Computed values

Zr₃N₄ (trizirconium tetranitride) [I4̄3d]
functional: PBE
remark: doubtful: it includes the strain energy of another functional's geometry
formation energy: -1.36 eV/atom

(010)-oriented Mg₃Pb₂SnSe₆ surface [C2/m], t_film = 18.5 Å
functional: r2SCAN
ionisation energy: 4.10 eV